DFT results

Within PBEsol, SnTaGe2 (space group Pmc21) is found to have a formation energy per atom of 0.25 eV per atom.

Within PBEsol, GeO4Si (space group I-4) is found to have a static relative permittivity of 4.6.

Within r2SCAN, CuNbAl2 intermetallic (space group P4/mmm) is found to have a formation energy per atom of -0.39 eV per atom.

BaCdGa2Al intermetallic (space group I-4m2) was studied in optPBE-vdW, where its computed bandgap equals 0.00 eV.

Cu2Sn intermetallic (space group Fm-3m) was studied in PBEsol, where its density of states within about 0.2 eV of the Fermi energy equals 0.381 states/eV per atom and its average Fermi velocity equals 11.12 10⁵ m/s.

NaBeP (space group P-6m2) was studied in PET-MAD-S 1.6 (machine-learned potential), where its elastic stiffness c44 equals 19.72 GPa, its ν (Hill average) equals 0.184, its polycrystalline longitudinal sound velocity equals 7.291 km s⁻¹, its aggregate shear-wave velocity VS equals 4.538 km s⁻¹ and its Debye temperature from elastic constants equals 575.9 K.

Mo2In3Sb (molybdenum indium antimonide) (space group Fmm2) was studied in rSCAN, where its density of states within about 0.2 eV of the Fermi energy equals 0.407 states/eV per atom.

Mg2LaBiO6 (space group R-3) was studied in HSE06, where its computed smallest valence-to-conduction band gap at the same k-point equals 3.884 eV.